DFT results

DFT (PBEsol) predicts that PtSeTe (P3m1) has a D(E) averaged from about 0.4 eV below to about 0.4 eV above EF of 0.370 states/eV per atom.